Calculated properties

PBE gives a (100)-oriented surface of E-phase TiNiSi (thickness t = 12.2 Å) (remark: doubtful: it includes the strain energy of another functional's geometry) a γ_surf of 2.7 J/m2.
LDA gives Al substituting for Ge in rutile germanium dioxide in P42/mnm, No. 136 (1 out of 8) a lattice parameter a of 4.382 Å, a c lattice constant of 2.862 Å, an average nearest-neighbor distance at the 6-coordinate dopant site of 1.881 Å and an atomic volume change ΔΩ/Ω0 of -0.245 %.
PBE+D3(BJ) predicts that a two-dimensional (2D) nanosheet of GeSSe in P3m1, No. 156 (layer count 3) has a cleavage energy Ecl of 0.4 J/m2.
HSE06@PBE predicts that a two-dimensional (2D) nanosheet of Ga2SeS in P3m1, No. 156 (layer count 1) has a computed electronic band gap of 3.1 eV.
PBEsol predicts that TiSiN2O in Cc, No. 9 has a volume per atom of 14 Å³/atom.
r2SCAN gives a (11-20)-oriented surface of Pb4SnS2Te3 in R-3m, No. 166 (thickness t = 4.4 Å) an average nearest-neighbor distance ⟨dNN⟩ of 2.854 Å, a separation of the film's two opposite outermost atomic planes of 2.502 Å and a shortest interatomic distance of 2.622 Å.
r2SCAN predicts that N substituting for O in CsOs2O6 in I41/amd, No. 141 (1 out of 24) (remark: doubtful: the average over energy may be far from the value at the Fermi level itself, and can even change the other way) has an average DOS within approximately ±0.4 eV of the Fermi level of 0.513 states/eV per atom.
PET-OMat-S (machine-learned potential) gives As substituting for Si (next to 6 Ni and 3 Pt) in NiPtSi in P31m, No. 157 (1 out of 9) a substitution energy of 1.2 eV.
r2SCAN+rVV10 predicts that 1T-chromium ditelluride has an average DOS within approximately ±0.2 eV of the Fermi level of 0.415 states/eV per atom, a mean Fermi velocity ⟨vF⟩ of 6.451 10⁵ m/s, a spin polarisation in the vicinity of the Fermi level of 31.48 % and a largest atomic spin magnetic moment of 3.065 μB.
MACE-MPA-0 (machine-learned potential) predicts that PtNiGeSi in Pmc21, No. 26 has a B0 of 151 GPa.
PBE predicts that a (111)-oriented surface of L12 MnNi3 in Pm-3m, No. 221 (thickness t = 4.0 Å) has an average DOS within approximately ±0.2 eV of the Fermi level of 1.137 states/eV per atom, a spin polarisation in the vicinity of the Fermi level of -52.67 % and a largest atomic spin magnetic moment of 3.593 μB.
PBEsol gives P2TaNbO8 in Immm, No. 71 a crystallographic density Dx of 6.788 g/cm3, an average nearest-neighbor distance ⟨dNN⟩ of 1.766 Å, a lattice parameter a of 5.352 Å, a cell parameter along the b axis of 6.487 Å, a c lattice constant of 6.536 Å and an average nearest-neighbor distance around Ta (CN = 6) of 2.085 Å.
PBEsol predicts that a (110)-oriented surface of chalcopyrite magnesium silicon nitride in I-42d, No. 122 (thickness t = 11.4 Å) has a γ_surf of 2.2 J/m2.
PBE+D3(BJ) predicts that MoW2S6 in Cm, No. 8 has a computed electronic band gap of 0.9 eV.
MACE-MPA-0 (machine-learned potential) predicts that YLuTaNbO8 in P2, No. 3 has a VRH shear modulus G of 57.68 GPa, an E_Hill of 150.1 GPa, a Γ-point frequency of the computational cell's topmost phonon branch of 772.5 cm-1, a ΔH_mix relative to Lu2TaNbO8 (P2) and Y2TaNbO8 (P2) of 2.758 meV atom⁻¹, a Poisson's ratio from the Hill-averaged bulk and shear moduli of 0.301 and a polycrystalline longitudinal sound velocity of 5.228 km s⁻¹.
PBEsol gives L12 PtAu3 in Pm-3m, No. 221 (remark: doubtful) a mean Fermi velocity ⟨vF⟩ of 6.883 10⁵ m/s.